Within PBEsol, BaSiTe3(001) surface in P-1, triclinic (7.9 Å film) is found to have a surface energy of 0.24 J/m2.
Substitutional indium on the tin site (site 1 of 5) in Sn5Ge11 in Cm, monoclinic (1 in 15) was studied in HSE12, where its density of states within about 0.4 eV of the Fermi level equals 0.052 states/eV per atom.
Within r2SCAN+D3(BJ), substitutional arsenic on the sulfur site (site 1 of 6) in MoTaS3Te in Pm, monoclinic (1 in 12) is found to have a lattice constant a of 5.816 Å, a lattice constant b of 3.314 Å, a lattice constant c of 13.02 Å, a mean distance from the doped site to its 3 nearest neighbours of 2.519 Å and a change in volume per atom of 0.654 %.
Within B3PW91, BaP3 in C2/m, monoclinic is found to have a volume of 24.9 Å³/atom.
Within LDA, SiC2N4 in Pn-3m is found to have a computed widest gap near the Fermi level of 4.163 eV and a computed gap between filled and empty levels of 4.163 eV.
Within BEEF-vdW, Ni2Ti2GeSi(110) surface in Pmc2_1, orthorhombic (9.7 Å film) is found to have a work function of 5.16 eV.
Cu substituting for Fe in Fe2AlSi in P4/mmm (1 in 16) was studied in SOGGA (remark: doubtful: it includes the strain energy of another functional's geometry), where its substitution energy equals 0.81 eV.
PdMnP in P4/nmm, tetragonal was studied in TM, where its density of states within about 0.4 eV of the Fermi level equals 0.454 states/eV per atom, its spin polarisation near the Fermi level equals -45.40 % and its largest spin moment on one atom equals 2.000 μB.